Simulation summary

compound & symmetry & system & functional & remark & result \\
\hline
Re$_{3}$Ge & Pm$\bar{3}$n, no. 223 & - & HSE06 hybrid DFT & - & calculated band gap 0.00 eV \\
monoclinic Cu$_{2}$SiS$_{3}$ & Cc, no. 9 & [100], [010] shear strain component = +5.4% & r2SCAN+D3(BJ)-ATM & - & directionally averaged hole effective mass (harmonic mean) 0.731 m_0; total energy per atom referenced to zero strain 6.741 meV/atom; shear stress 2.312 GPa \\
Cr$_{3}$Ni & Pm$\bar{3}$n, no. 223 & under biaxial strain of +1% in the (001) plane & r2SCAN+rVV10 & - & calculated band gap 0.00 eV \\
hexagonal HoFe3Zn2 & P6/mmm & - & DFT (PBEsol) & doubtful & N(E) within ~0.2 eV of E$_{F}$ 1.528 states/eV per atom \\
Fe$_{9}$Ge & C2/m, no. 12 & +1.6% [001] uniaxial strain & MACE-MPA-0 (machine-learned potential) & - & volume per atom 12.1 Å³ per atom \\
Ba$_{2}$NiAg$_{3}$Si$_{2}$ & P3m1, no. 156 & under 4 GPa & HSE06 hybrid DFT & - & N(E) within ~0.2 eV of E$_{F}$ 0.310 states/eV per atom \\
Ti$_{5}$Ga$_{2}$N$_{3}$ & R$\bar{3}$m, no. 166 & under 2 GPa & r2SCAN meta-GGA & - & volume per atom 12.1 Å³ per atom \\
InSb$_{3}$STe$_{5}$ & Cm, no. 8 & - & BEEF-vdW & - & conduction-band effective mass 0.24 m_0 \\
FePTe & P2$_{1}$/c, no. 14 & - & PET-OMat-S (machine-learned potential) & - & G$_{H}$ 101.1 GPa; Young's modulus E in the Hill approximation 242.7 GPa; Voigt-Reuss-Hill Poisson ratio ν$_{VRH}$ 0.201; speed of sound (longitudinal, polycrystalline) 6.167 km s⁻¹; isotropic aggregate V$_{S}$ 3.773 km s⁻¹; θ$_{D}$ from elastic constants 485.0 K \\
PbTi$_{4}$O$_{9}$ & C2, no. 5 & - & GW (G0W0@HSE06) & - & calculated band gap 5.16 eV \\
CuCd$_{2}$GaS$_{4}$ & I$\bar{4}$2m, no. 121 & -1% [001] uniaxial strain & r2SCAN meta-GGA & - & volume per atom 21.8 Å³ per atom \\
BaAg$_{2}$TlSe$_{4}$ & I$\bar{4}$2m, no. 121 & - & PET-OMAD-S (machine-learned potential) & - & compression modulus 44 GPa \\
RbLiTeBr$_{4}$Cl$_{2}$ & C2, no. 5 & at the lattice parameters of CsLiTeBr$_{4}$Cl$_{2}$ & DFT-LDA & - & conduction-band effective mass 1.57 m_0 \\
Rb$_{2}$CuRhF$_{6}$ & Fm$\bar{3}$m, no. 225 & - & TASK & - & conduction-band effective mass 1.25 m_0 \\
Ga4NP3 & P3m1 & -1% uniaxial strain along [1-100] & MACE-MPA-0 (machine-learned potential) & - & volume per atom 18.5 Å³ per atom \\
TaVCo$_{2}$ & P2$_{1}$/m, no. 11 & at the lattice parameters of TaNbCo$_{2}$ & DFT (PBEsol) & - & N(E) within ~0.2 eV of E$_{F}$ 0.761 states/eV per atom \\
C7H8O2Te & P-1 & +0.75% uniaxial strain along [010] & HSEsol & - & calculated E$_{g}$^dir 2.979 eV \\
Sr$_{2}$NiReO$_{6}$ & Fm$\bar{3}$m, no. 225 & - & r2SCAN meta-GGA & - & ΔH$_{f}$ -2.31 eV/atom \\
MAX-phase Ti$_{2}$AlN & - & +1.6% [0001] uniaxial strain & PBEsol+DMFT & - & largest screened d-shell local moment in the paramagnetic phase 0.093 μB; maximum short-time (τ = 0) d-shell moment 1.553 μB; quasiparticle mass renormalization 1.167 \\
Sr$_{2}$MgAl$_{3}$ & Cm, no. 8 & - & r2SCAN meta-GGA & - & ΔH$_{f}$ -0.23 eV/atom \\
Ag$_{2}$ZnSiS$_{2}$Te$_{2}$ & C2, no. 5 & - & SG4 & doubtful: it includes the strain energy of another functional's geometry & ΔH$_{f}$ -0.19 eV/atom \\
NbW$_{3}$S$_{7}$Se & P3m1, no. 156 & - & r2SCAN+D3(BJ) & - & a-axis length 3.224 Å; lattice parameter c 24.72 Å; theoretical density 7.073 g/cm^3; mean distance to the closest neighbouring atom 2.431 Å; shortest S–neighbor distance in the first coordination shell 2.406 Å; maximum first-shell bond length around sulfur 2.446 Å \\
Ni$_{3}$Sb & P6$_{3}$/mmc, no. 194 & under 5 GPa & r2SCAN meta-GGA & - & relative volume change -2.501 % \\
CaLa2MnO6 & R-3 & - & DFT (PBEsol) & - & magnetization M 0.30 μ_B/atom \\
ZrSi$_{4}$C$_{4}$Sn & Cm, no. 8 & - & r2SCAN meta-GGA & doubtful: it includes the strain energy of another functional's geometry & ΔH$_{f}$ 0.11 eV/atom \\
NbW2Te6 & Cm & - & r2SCAN+rVV10 & - & volume per atom 26.0 Å³ per atom \\
half-Heusler ErNiSb & F$\bar{4}$3m, no. 216 & - & DFT (PBEsol) & - & N(E) within ~0.2 eV of E$_{F}$ 2.629 states/eV per atom; Fermi-surface average of v$_{F}$ 0.544 10⁵ m/s; degree of spin polarisation around E$_{F}$ -92.34 %; maximum spin magnetic moment on a single atom 2.631 μB \\
Mn$_{2}$Fe$_{3}$Pt$_{2}$Ni$_{3}$ & P4/mmm, no. 123 & - & N12 & not the ground state; doubtful: it includes the strain energy of another functional's geometry & ΔH$_{f}$ -0.03 eV/atom \\
In$_{4}$PAsSb$_{2}$ & Aem2, no. 39 & under 2 GPa & r2SCANh & - & calculated E$_{g}$^dir 0.691 eV \\
Ti4SnSiC2 & P-6m2 & +1% uniaxial strain along [11-20], other dimensions held & vdW-DF-cx & - & N(E) within ~0.2 eV of E$_{F}$ 0.411 states/eV per atom \\
ZnSiSe & P3m1, no. 156 & at the lattice parameters of ZnGeSe & r2SCAN meta-GGA & - & mean distance to the closest neighbouring atom 2.637 Å; ⟨d⟩ from the Si site to its 6 NNs 2.638 Å \\
NaLiSnF6 & P312 & - & PET-OMat-S (machine-learned potential) & - & frequency of the lowest Γ-point optical mode (negative values denote imaginary frequencies) 114.9 cm-1 \\